First-principles data

Calculations on single-layer MoSSe (Se side down) supported on niobium nitride (100) with r2SCAN+rVV10 yield a unrelaxed work of separation of 0.931 J/m², a spacing of 2.88 Å, a work function of the contact of 3.19 eV and a change of vacuum level on adding the sheet of 1.54 eV.
With r2SCAN+rVV10, we obtain for copper gallium diselenide (101) with a beryllium silicon nitride (010) overlayer a work of separation of 1.03 J/m², a shortest distance across of 1.90 Å and an interface dipole of 0.377 eV.
Calculations on F-43m BAs(111)B on R-3m RbTmS2(0001) with r2SCAN+rVV10 yield a work of separation of 0.471 J/m² and a shortest distance across of 3.50 Å.
Calculations on arsenic triselenide (010) with a lead(110) overlayer with r2SCAN+rVV10 (remark: this method failed a lab check: work of separation) yield a work of separation of 0.409 J/m².
Calculations on P63/mmc CrSb(0001) on R-3c Al2O3(0001) with r2SCAN+rVV10 (remark: this method failed a lab check: work of separation) yield a work of separation of 1.53 J/m².
With r2SCAN+rVV10, we obtain for antimony(0001) with a Co2Al9(101) overlayer a work of separation of 1.19 J/m², a shortest distance across of 2.40 Å and a contact potential of 0.0641 eV.
Calculations on potassium telluride (111)/Al5C3N(0001) with r2SCAN+rVV10 with HSE06 band edges yield a valence offset (film less substrate) of -0.422 eV and a conduction offset (film less substrate) of 0.0583 eV.
With r2SCAN+rVV10 with HSE06 band edges, we obtain for beryllium sulfide (110)/potassium iodide (110), lattice match 3 a valence offset (film less substrate) of -0.0518 eV and a conduction offset (film less substrate) of -0.684 eV.
With r2SCAN+rVV10 with HSE06 band edges, we obtain for molybdenum diselenide (0001)/rubidium fluoride (100) a valence offset (film less substrate) of 2.54 eV and a conduction offset (film less substrate) of -3.80 eV.
With r²SCAN, we obtain for the (01-11) face of CdZn4S5 in P3m1 (remark: may be polar) a surface energy of 0.6 J/m².
With r2SCAN+rVV10, we obtain for zinc germanium phosphide (101) with an InGaN2(100) [wurtzite (11-20)] overlayer a work of separation of 1.56 J/m², a shortest distance across of 1.70 Å and an interface dipole of -0.718 eV.
With r2SCAN+rVV10 with HSE06 band edges, we obtain for antimony trisulfide (100)/praseodymium nitride (100) (remark: 4f levels left out) a valence offset (film less substrate) of -1.45 eV and a conduction offset (film less substrate) of -0.0813 eV.
With r2SCAN+rVV10, we obtain for CaLa2Bi2 in P4/mbm a work of adhesion to Al(111) by r2SCAN+rVV10 of 1.30 J/m² and a wetting ratio with Al(111) by r2SCAN+rVV10 of 0.591.
Calculations on P63/mmc K3P(10-10) on Pmc21 ScAlN2(100) [wurtzite (11-20)] with r2SCAN+rVV10 with HSE06 band edges yield a valence offset (film less substrate) of 2.03 eV and a conduction offset (film less substrate) of -1.31 eV.
With r2SCAN+rVV10, we obtain for Cmcm SnSe(010) on F-43m ZnTe(100) a work of separation of 0.468 J/m², a shortest distance across of 2.59 Å and an interface dipole of -0.706 eV.
With r2SCAN+rVV10, we obtain for the Sn-terminated zirconium tin carbide (0001) (211 MAX type)/thallium(0001) interface a work of separation of 1.39 J/m², a work of adhesion (at most twice the metal's surface energy) of 0.938 J/m², a contact angle of 0 degrees and a spacing of 2.91 Å.
With r2SCAN+rVV10, we obtain for cobalt digermanide (110) with a vanadium nitride (100) overlayer a shortest distance across of 1.79 Å and a contact potential of -0.856 eV.
With r2SCAN+rVV10, we obtain for copper(111) with a Pm(0001) overlayer a work of separation of 2.80 J/m², a shortest distance across of 2.70 Å and a contact potential of -1.62 eV.
Calculations on copper gallium sulfide (110) with a cubic lanthanum aluminate (110) overlayer with r2SCAN+rVV10 yield a work of separation of 1.34 J/m², a shortest distance across of 1.89 Å and an interface dipole of -1.30 eV.
With r2SCAN+rVV10 with HSE06 band edges, we obtain for Fm-3m NbN(100) on Pnnm OsAs2(101) (remark: this method failed a lab check: a barrier's change between two metals on one substrate) an electron barrier of 1.01 eV and a hole barrier of 0.247 eV.
Calculations on magnesium sulfide (100) with a FeNi(001) overlayer with r2SCAN+rVV10 yield a shortest distance across of 2.55 Å and an interface dipole of 1.93 eV.
Calculations on monolayer yttrium oxyiodide stacked on monolayer tungsten ditelluride with r2SCAN+rVV10 yield a binding energy of 13.3 meV/Å², a spacing of 3.91 Å and an interface dipole of -0.0862 eV.
With r2SCAN+rVV10, we obtain for indium germanate (110) with a calcium oxide (100) overlayer, lattice match 2 a work of separation of 1.30 J/m², a shortest distance across of 2.21 Å and an interface dipole of -2.46 eV.
Calculations on lithium hydride (100)/neodymium disulfide (100) with r2SCAN+rVV10 with HSE06 band edges (remark: 4f levels left out) yield a valence offset (film less substrate) of 0.443 eV and a conduction offset (film less substrate) of 3.39 eV.
With r2SCAN+rVV10 with HSE06 band edges, we obtain for lutetium stannate (110)/lead sulfide (110) a valence offset (film less substrate) of -2.60 eV and a conduction offset (film less substrate) of 1.41 eV.
With r2SCAN+rVV10 with HSE06 band edges, we obtain for thallium bismuth sulfide (10-14)/monoclinic gallium oxide (100) a valence offset (film less substrate) of 2.93 eV and a conduction offset (film less substrate) of -0.843 eV.
With r²SCAN, we obtain for palmierite-type Ba3Nb2O8 in R-3m a density of 5.32 g/cm³, an energy above competing phases of 24 meV/atom and a cohesive energy of 6.37 eV/atom.
Calculations on boron arsenide (110) with a zirconium(10-11) overlayer with r2SCAN+rVV10 yield a shortest distance across of 2.31 Å and an interface dipole of -0.981 eV.
With r2SCAN+rVV10, we obtain for cubic tantalum nitride (100) with a terbium arsenide (100) overlayer a work of separation of 1.34 J/m², a shortest distance across of 2.41 Å and a contact potential of 0.875 eV.
Calculations on the tantalum pentoxide (100) (B-type pentoxide type)/palladium(111) interface with r2SCAN+rVV10 (remark: this method failed a lab check: a work of adhesion's change between two substrates) yield a work of separation of 1.03 J/m², a work of adhesion (at most twice the metal's surface energy) of 1.03 J/m² and a contact angle of 117 degrees.
With r2SCAN+rVV10, we obtain for indium phosphide (100) with a rhodium(100) overlayer (remark: this method failed a lab check: work of separation) a work of separation of 3.68 J/m².
Calculations on C49 HfGe2 with r²SCAN yield a magnetic moment of 0.0 μB per atom.